Mg8SiSn3 [Pm-3m], (111) surface, 11.5 Å film | DFT-PBEsol | conduction band minimum below the vacuum level: 3.16 eV
GaRh2V [P4/mmm] | DFT-PBEsol (remark: without LO-TO splitting) | highest phonon wavenumber at q = 0 (without LO–TO splitting): 298 cm^-1
Ti2NbC3 [P-3m1] | DFT-HSE06 | calculated bandgap energy: 0.00 eV
B2NP [Pmc21], (110) surface, 12.5 Å film | HSE12 | calculated lowest direct bandgap: 2.385 eV
Rb2LaNb2O7Cl [P4/mmm], N substituting for O (6-fold site), 7.14% N | DFT-PBEsol (remark: doubtful: the cell's symmetry or starting geometry may have kept it from a lower structure) | calculated gap between the highest occupied and lowest unoccupied levels: 0.000 eV
MoNbS2Se2 [Pmm2], neutral vacant S site (Va_S) (next to 2 Mo and 1 Nb), 24-atom host supercell | SG4 | electronic density of states near the Fermi level (within about 0.4 eV): 0.498 states/eV per atom
AgBa2 [P31m], Zn atom occupying an Ag lattice site (Zn_Ag) (site 1 of 2), 1 out of 9 | DFT-PBEsol | substitutional energy: 0.21 eV
Zn6SSe2Te3 [Pm], neutral Se interstitial, 24-atom cell, from the pure elements | DFT-PBEsol | ΔEf: 1.63 eV